Ge₃TeSe₂ (space group P3m1, #156) | r²SCAN + spin-orbit coupling (remark: The undoped crystal's own electrons and holes change the coefficient by 10 μV/K or more up to 10¹⁸ per cm³ at 600 K and up to 10¹⁹ at 900 K, and the second set's often at heavier doping and lower temperature too. Those values, of which some even have their sign reversed, hang on the gap, and on giving electrons and holes the same relaxation time. r2SCAN usually makes a gap too narrow. HSE06 gives these bands a gap of 0.55 eV) | intrinsic carrier density at 300 K 3.7e+15 cm^-3 | intrinsic carrier density at 600 K 7.4e+17 cm^-3 | intrinsic carrier density at 900 K 6e+18 cm^-3
magnesium dimolybdate (MgMo₂O₇) (space group P2₁, #4), valence-band holes | HSE06 + spin-orbit coupling (remark: The holes are so heavy that they may hop rather than move in bands, which the calculation assumes) | Seebeck coefficient S at T = 900 K and doping concentration 1e+18 cm⁻³ 882 uV/K | Seebeck coefficient S at T = 900 K and doping concentration 1e+19 cm⁻³ 684 uV/K | Seebeck coefficient S at T = 900 K and doping concentration 1e+20 cm⁻³ 486 uV/K | Seebeck coefficient S at T = 900 K and doping concentration 1e+21 cm⁻³ 287 uV/K
VNb₂Ba₃O₉ (space group P3̄m1, #164) | r²SCAN+U and HSE06 | electronic part of the relative permittivity (εel) 6.15 | ionic dielectric constant 20.7 | index of refraction 2.48 | optical birefringence 0.003 | below-bandgap Fresnel reflectance 0.181 | electronic polarizability 30.9 Å³ per formula unit
Ba₈Te₄Se₃S (space group R3̄m, #166) | r²SCAN+rVV10 | rms vibrational amplitude of barium in the c direction at 298 K 0.109 Å | square root of the mean-square displacement (MSD) of Ba along an axis normal to c at 298 K 0.109 Å | rms vibrational amplitude of tellurium in the c direction at 298 K 0.108 Å | square root of the mean-square displacement (MSD) of Te along an axis normal to c at 298 K 0.111 Å | rms vibrational amplitude of selenium in the c direction at 298 K 0.112 Å | square root of the mean-square displacement (MSD) of Se along an axis normal to c at 298 K 0.110 Å
sodium yttrium bromide (Na₃YBr₆) (space group P2₁/c, #14) | r²SCAN+rVV10 | phonon free energy Fph(50 K) 18 meV/atom | phonon free energy Fph(100 K) 11 meV/atom | phonon free energy Fph(200 K) -19 meV/atom | phonon free energy Fph(298 K) -61 meV/atom | phonon free energy Fph(600 K) -232 meV/atom | phonon free energy Fph(1000 K) -519 meV/atom
Ag₂BaGeSe₄ (space group I222, #23) | r²SCAN and r²SCAN+rVV10 | static dielectric constant 12.2
MoWSe₄ (space group P3̄m1, #164) | r²SCAN + spin-orbit coupling (remark: The undoped crystal's own electrons and holes change the coefficient by 10 μV/K or more up to 10¹⁸ per cm³ at 900 K, and the second set's often at heavier doping and lower temperature too. Those values hang on the gap, and on giving electrons and holes the same relaxation time. r2SCAN usually makes a gap too narrow. HSE06 gives these bands a gap of 1.31 eV) | undoped Seebeck coefficient at 600 K in the density-of-states scattering model 478 uV/K | undoped Seebeck coefficient at 900 K in the density-of-states scattering model 363 uV/K
NaSr₃Be₃B₃O₉F₄ (space group R3m, #160) | DFT-r2SCAN | Na-projected mean phonon frequency 191 cm^-1 | Sr-projected mean phonon frequency 130 cm^-1 | Be-projected mean phonon frequency 705 cm^-1 | B-projected mean phonon frequency 919 cm^-1 | O-projected mean phonon frequency 516 cm^-1 | F-projected mean phonon frequency 281 cm^-1
indium iodate (In(IO₃)₃) (space group P6₃, #173), for T = 300 K | DFT-r2SCAN | lattice contribution to the thermal conductivity 0.93 W m⁻¹ K⁻¹ | phonon thermal conductivity of the isotopically pure crystal 0.93 W m⁻¹ K⁻¹ | lattice thermal conductivity at a grain size of 100 nm 0.82 W m⁻¹ K⁻¹ | lattice thermal diffusivity (D_lat) 0.47 mm²/s | CV/V 1.96 MJ/(m³ K) | heat-capacity-weighted relative anharmonic linewidth (% of phonon frequency) 3.1
silver tetrafluoroaurate (AgAuF₄) (space group I4/mcm, #140), conduction electrons | r²SCAN + spin-orbit coupling (remark: The undoped crystal's own electrons and holes change the coefficient by 10 μV/K or more up to 10¹⁸ per cm³ at 900 K, and the second set's often at heavier doping and lower temperature too. Those values hang on the gap, and on giving electrons and holes the same relaxation time. r2SCAN usually makes a gap too narrow. HSE06 gives these bands a gap of 2.66 eV) | Seebeck coefficient S at T = 900 K and doping concentration 1e+18 cm⁻³ -662 uV/K | Seebeck coefficient S at T = 900 K and doping concentration 1e+19 cm⁻³ -594 uV/K | Seebeck coefficient S at T = 900 K and doping concentration 1e+20 cm⁻³ -399 uV/K | Seebeck coefficient S at T = 900 K and doping concentration 1e+21 cm⁻³ -207 uV/K
K2NiF4-type ZrSr₂O₄, valence-band holes | HSE06 + spin-orbit coupling | Seebeck coefficient S at T = 600 K and doping concentration 1e+18 cm⁻³ 721 uV/K | Seebeck coefficient S at T = 600 K and doping concentration 1e+19 cm⁻³ 522 uV/K | Seebeck coefficient S at T = 600 K and doping concentration 1e+20 cm⁻³ 326 uV/K | Seebeck coefficient S at T = 600 K and doping concentration 1e+21 cm⁻³ 145 uV/K
RbNdSe2 (space group R-3m), electrons | r²SCAN + spin-orbit coupling | maximum PF/τ at 300 K 12 ×10¹⁰ W/(m K² s) | maximum PF/τ at 600 K 33 ×10¹⁰ W/(m K² s) | maximum PF/τ at 900 K 59 ×10¹⁰ W/(m K² s)